First-principles data

Experimentally, GaRh (Pm-3m) has a = 3.01 Å (CsCl type). When B2 GaRh is calculated with PBE, the unit cell dimension a is 3.038 Å.
We ran optB88-vdW on inverse spinel Ga2CoO4 [Imma] and found that its unit cell dimension a is 5.758 Å, its lattice parameter b is 6.000 Å and its lattice parameter c is 8.484 Å.